First-principles data

| formula | system | method | remark | change in adsorption energy from the clean surface (positive if weaker) [eV] |
|---|---|---|---|---|
| Ir(hfac)(CO)2 adsorbed on Ir(211) precovered with 7.7 O per nm² | 1.82 nm² cell, hfac: hexafluoroacetylacetonate | r2SCAN+rVV10//rev-vdW-DF2 | the same calculation in rev-vdW-DF2 missed its lab check on clean surfaces; an adsorbed state may be short-lived; it binds differently on the clean surface | 3.00 |